Compound	Symmetry	Case	Theory	Remark	Result
PtPdSi2	Pmc2_1	(010) surface, film 18.2 angstroms in thickness	vdW-DF-cx	-	density of states within about 0.2 eV of the Fermi level 0.417 states/eV per atom
HfZrTiN3	P3m1	neutral Zr on the Hf site, 24-atom supercell	optB88-vdW	-	density of states within about 0.4 eV of the Fermi level 0.350 states/eV per atom
Nb3Co5Ni3	Cm	-	DFT-LDA	doubtful: it includes the strain energy of another functional's geometry	formation energy -0.16 eV/atom
InS	-	Sb on the S site in a sheet, x_Sb = 5.56%	DFT (PBE)	-	net spin moment of the cell 1 μB; largest spin moment on one atom 0.152 μB
rocksalt HfN	Fm-3m	S on the N site, substitution level 1/16	DFT (PBEsol)	-	substitution energy 2.99 eV
LiCu3	Fmmm	under -0.5% of biaxial strain in the (110) plane	RPBE	-	density of states within about 0.4 eV of the Fermi level 0.326 states/eV per atom
Ti2NbN3	I4/mmm	(001) surface, film 6.4 angstroms in thickness	DFT (PBE)	-	density of states within about 0.2 eV of the Fermi level 0.352 states/eV per atom
zincblende SiGe	-	(110) surface, 11.8-Å-thick slab passivated with hydrogen	optB88-vdW	-	ionization potential 4.76 eV
BeBr2	Ibam	neutral Be vacancy, 30-atom cell	r2SCAN+D3(BJ)	-	mean outward shift of the defect site's first shell of neighbours -0.087 Å; largest shift of a host atom 0.710 Å
Ru2GeSi	P21	Mn substituting for Ru (next to 3 Ge, 6 Ru and 4 Si), 1 in 16	HSEsol	doubtful	net spin moment of the cell 5 μB; largest spin moment on one atom 3.782 μB
Cu2Al5	P-1	(010) surface, film 11.3 angstroms in thickness	PBE+D3(BJ)	-	density of states within about 0.2 eV of the Fermi level 0.351 states/eV per atom
InAl2AsBi2	Cm	(010) surface, film 8.9 angstroms in thickness	SevenNet-0 (machine-learned potential)	-	surface energy 0.34 J/m2